Compound  Symmetry  Case  Functional  Remark  Result  experiment
monoclinic Mg2Si2GeO8  C2, no. 5  -  HSE  -  calculated bandgap 6.27 eV  -
orthorhombic ordered In0.8Ga0.2As0.2Sb0.8  Imm2, no. 44  -  r²SCAN  without LO-TO splitting  highest optical phonon frequency at Γ 209 cm^-1  -
orthorhombic CoGe2  Cmce, no. 64  -0.75% biaxial strain in the (001) plane  GGA-PBEsol  -  lowest zone-centre optic mode frequency (negative when imaginary) 115.3 cm^-1  -
orthorhombic RhNiCu2  Pmm2, no. 25  -  r²SCAN-L  -  average DOS within approximately ±0.4 eV of the Fermi level 0.970 states/eV per atom; near-EF spin polarization -27.69 %; maximum atom-resolved spin moment 0.610 Bohr magnetons  -
tetragonal Cs2SnCl2I2  I4/mmm, no. 139  +1.6% biaxial strain in the (100) plane, other dimensions held  GGA-PBEsol  -  lowest zone-centre optic mode frequency (negative when imaginary) 24.29 cm^-1  -
monoclinic ordered Ca2SiSe3.5S0.5  Pm, no. 6  -  GGA-PBEsol  -  volume per atom 24.6 Å^3/atom  -
orthorhombic CaO2  Pna21, no. 33  -  HSE06+BSE  -  Eb (lowest direct exciton) 3.046 eV; first bright exciton energy EX 4.934 eV; RI at 589 nm (incl. excitons) 1.843  CaO2 (tetragonal, I4/mmm): refractive index = 1.895 (at 589 nm)
tetragonal LaBiAl2O6  I4mm, no. 107  -  r²SCAN  -  highest Gamma-point phonon wavenumber of the calculated cell 780.6 cm^-1  -
Ta2Nb2CN  P3m1  +2% biaxial strain in the (11-20) plane  HSE12s+SOC  -  average DOS within approximately ±0.2 eV of the Fermi level 0.337 states/eV per atom; E(ε) − E(0) 17.80 meV/atom; avg. in-plane stress (+ = tension) 10.40 GPa  -
AlO  I4/mmm  -  AFQMC  -  cohesive energy per atom 5.757 eV atom⁻¹  -
GeTe2  P21/c  at 6 GPa  HSE06+D3(BJ)  -  average DOS within approximately ±0.4 eV of the Fermi level 0.179 states/eV per atom  -
hexagonal HfMoB4  P6/mmm, no. 191  -  GGA-PBEsol  without LO-TO splitting  highest optical phonon frequency at Γ 809 cm^-1  -
tetragonal ordered Hf0.75Zr0.25GeSb  I4mm, no. 107  at 4 GPa  HISS  -  average DOS within approximately ±0.4 eV of the Fermi level 0.252 states/eV per atom  -
orthorhombic CaPb4S5  Immm, no. 71  -  GGA-PBEsol  -  θD from the mean sound velocity 248.6 K  -
RbNCO  R3m  -  WC  -  formation energy per atom -1.02 eV atom⁻¹  -
cubic TaNiGa  F-43m, no. 216  -  MS-PBEl  -  formation energy per atom -0.37 eV atom⁻¹  -
monoclinic Ag2N2C2SO  Pm, no. 6  -  rVV10  -  mean nearest-neighbour distance of O 1.195 Å; mean nearest-neighbour distance of S 1.605 Å  -
tetragonal ordered Hf0.5Zr0.5Cu  P4mm, no. 99  -  GGA-PBEsol  -  volume per atom 16.6 Å^3/atom  -
orthorhombic LaPdGaAl2  Imm2, no. 44  -  mBEEF  doubtful: it includes the strain energy of another functional's geometry  formation energy per atom -0.81 eV atom⁻¹  -
orthorhombic ordered Cd0.4Hg0.6S0.6Se0.4  Imm2, no. 44  -  Stillinger-Weber (force field)  -  volume per atom 26.1 Å^3/atom  -
rhombohedral CdNiC2O6  R-3, no. 148  +2% biaxial strain in the (0001) plane, other dimensions held  TASK  -  maximum atom-resolved spin moment 1.756 Bohr magnetons  -
orthorhombic Nb3MoRu2  Cmmm, no. 65  -1.5% biaxial strain in the (001) plane  r²SCAN  -  longest Nb bond length in the first coordination shell 3.230 Å; strain along the (001) plane normal 1.471 %  -
tetragonal MgPbSeS  I41md, no. 109  on the lattice of MgCdSeS  HSE  -  calculated Eg (direct) 0.917 eV  -
rhombohedral Sc3Al2AgSe8  R3m, no. 160  -  SCAN+rVV10  -  hole effective mass (harmonic mean over directions) 0.447 m_0; alloy formation enthalpy from the F-43m parent compounds Sc5AgSe8 and Al5AgSe8 -2.200 meV/atom  -